- AuZn (R-3m, no. 166): AM05 density of states within about 0.2 eV of the Fermi level 0.298 states/eV per atom, energy relative to the P63/mmc structure -43.62 meV/atom
- Pt6GaBi (P4/mmm): GGA-PBE density of states within about 0.2 eV of the Fermi level 0.508 states/eV per atom
- Ba₂FeNbO₆ (P4/mmm, no. 123): GGA-PBE density of states within about 0.2 eV of the Fermi level 0.239 states/eV per atom, spin polarisation near the Fermi level -43.23 %, largest spin moment on one atom 3.506 μB
- Ru2FeBi (Fm-3m): GGA-PBE (remark: doubtful) density of states within about 0.2 eV of the Fermi level 0.808 states/eV per atom, mean Fermi velocity 2.232 10⁵ m/s
- WGeSi (Cmcm, no. 63), -1.6% [100] uniaxial strain: SCAN density of states within about 0.2 eV of the Fermi level 0.094 states/eV per atom, energy relative to the unstrained cell 5.119 meV/atom, uniaxial stress, positive in tension -7.288 GPa
- Pb2CuCdO4 (P4/mmm): LDA+U density of states within about 0.2 eV of the Fermi level 0.106 states/eV per atom
- AlB₃P₄ (Imm2, no. 44): LDA (remark: doubtful) density of states within about 0.2 eV of the Fermi level 0.051 states/eV per atom
- HfSnS₃Se (Cm, no. 8): rev-vdW-DF2 (remark: doubtful) density of states within about 0.2 eV of the Fermi level 0.150 states/eV per atom
- PbSi₂CGe₂ (P3m1, no. 156): vdW-DF-C09 density of states within about 0.2 eV of the Fermi level 0.256 states/eV per atom
- IrCoAl₂ (P4/mmm, no. 123): WC density of states within about 0.2 eV of the Fermi level 0.310 states/eV per atom, mean Fermi velocity 3.961 10⁵ m/s, spin polarisation near the Fermi level 19.08 %, largest spin moment on one atom 0.265 μB
- TiMo2CN2 (P-3m1), on the lattice of TiNb2CN2: GGA-PBEsol density of states within about 0.2 eV of the Fermi level 0.541 states/eV per atom, Drude plasma energy (mean over directions) 5.722 eV, Drude plasma energy (in the basal plane) 6.347 eV, Drude plasma energy (along c) 4.204 eV, resistivity times mean free path, ρλ (mean over directions) 8.021 10⁻¹⁶ Ω m², resistivity times mean free path, ρλ (in the basal plane) 6.527 10⁻¹⁶ Ω m²
- FeCoPd₂ (Fm-3m, no. 225): GGA-PBEsol density of states within about 0.2 eV of the Fermi level 1.575 states/eV per atom, mean Fermi velocity 2.124 10⁵ m/s, spin polarisation near the Fermi level -86.61 %, largest spin moment on one atom 3.020 μB